First-principles data

At the r2SCAN level, the (11-21) surface of W2C in P-31m shows a surface energy σ of 2.5 J m⁻². At the r2SCAN+rVV10 level, NaAlSi$_{3}$(0001) in P3m1 shows a surface energy σ of 0.6 J m⁻². At the PBE level, B2 ScRu(1 1 1) shows a surface energy σ of 2.0 J m⁻². According to PBE, the (001) surface of KNi2As2 in I4/mmm (no spin) has a surface energy σ of 0.3 J m⁻². Experimentally, ZnSe (F-43m) has a surface energy of 0.6 J/m² ((110) face, fracture energy, fracture experiments). According to r2SCAN+rVV10, a (0 0 1) slab of ZnSe (zinc monoselenide) in P4/nmm has a surface energy σ of 0.2 J m⁻². According to r2SCAN, Th$_{2}$Rh(0 0 1) in I4/mcm has a surface energy σ of 1.3 J m⁻². At the r2SCAN level, TbBS$_{3}$(1 1 2) in Pna2$_{1}$ shows a surface energy σ of 0.6 J m⁻². At the r2SCAN level, La$_{2}$NiCu(2 1 0) in Fm-3m (no spin) shows a surface energy σ of 0.8 J m⁻². At the r2SCAN level, K$_{2}$Pt$_{7}$(0001) in R-3m (another cut) shows a surface energy σ of 0.9 J m⁻². According to r2SCAN, SrHfS$_{2}$(10-10) in P6$_{3}$/mmc has a surface energy σ of 0.8 J m⁻². According to PBE, the (0001) surface of CoO2 in P-3m1 has a surface energy σ of 0.0 J m⁻². According to r2SCAN+rVV10, a (0 1 0) slab of CeP$_{2}$ (cerium diphosphide) in P2$_{1}$/c has a surface energy σ of 1.0 J m⁻². At the r2SCAN level, the (30-31) surface of SrPd5 in P6/mmm shows a surface energy σ of 1.4 J m⁻². Experiment gives Pb (Fm-3m) a mean surface energy of 0.56 J/m² (generally measured just below melting point). At the r2SCAN level, hcp elemental lead(0001) in P6$_{3}$/mmc shows a surface energy σ of 0.3 J m⁻². According to optB86b-vdW, a (1 1 -2) slab of BiBr$_{3}$ (bismuth(III) bromide) in C2/m has a surface energy σ of 0.2 J m⁻². At the r2SCAN+D4 level, the (001) surface of YBi2O4Cl in P4/mmm (another cut) (remark: may be polar) shows a surface energy σ of 1.2 J m⁻². At the r2SCAN+rVV10 level, TiVRe$_{2}$(3 1 1) in Fm-3m shows a surface energy σ of 3.9 J m⁻². According to r2SCAN+rVV10, KPdPtGe$_{2}$(1 0 3) in I4mm has a surface energy σ of 0.8 J m⁻². According to r2SCAN+rVV10, Cs$_{2}$YbI$_{2}$Cl$_{2}$(1 1 4) in I4/mmm (remark: perhaps lowered by a distortion) has a surface energy σ of 0.4 J m⁻². At the r2SCAN+rVV10 level, the (111) surface of half-Heusler MgPtSb in F-43m shows a surface energy σ of 1.1 J m⁻². At the r2SCAN+rVV10 level, Pb$_{3}$Bi(1 1 1) in Pm-3m shows a surface energy σ of 0.5 J m⁻². According to r2SCAN, the (210) surface of rutile SnO2 in P42/mnm has a surface energy σ of 1.6 J m⁻². At the r2SCAN level, the (20-1) surface of AcPt2Si2 in C2/m shows a surface energy σ of 1.2 J m⁻². According to r2SCAN+rVV10, Y$_{2}$RuPd(1 1 0) in Fm-3m has a surface energy σ of 1.6 J m⁻². According to r2SCAN+rVV10, a (1 3 1) slab of InBr (indium monobromide) in Cmcm has a surface energy σ of 0.2 J m⁻². According to r2SCAN+rVV10, the (0001) surface of SrMo2N3 in P-6m2 has a surface energy σ of 1.0 J m⁻². At the PBE level, a (1 0 0) slab of anyuiite (AuPb$_{2}$) shows a surface energy σ of 0.4 J m⁻². Experiment gives SiC (hexagonal, P63mc) a mean surface energy of 3 J/m². According to r2SCAN+rVV10, the (100) surface of 3C-SiC in F-43m (remark: may be polar) has a surface energy σ of 3.8 J m⁻². At the r2SCAN level, Ba$_{2}$NiP(1 0 0) in Amm2 (no spin) shows a surface energy σ of 0.4 J m⁻². At the r2SCAN level, the (001) surface of CaThSc2Si2 in P4/nmm shows a surface energy σ of 0.5 J m⁻². According to r2SCAN, BaNiAs(1 0 1) in Cmce (no spin) has a surface energy σ of 0.8 J m⁻². At the r2SCAN level, half-Heusler MgCuBi(1 0 0) shows a surface energy σ of 0.8 J m⁻².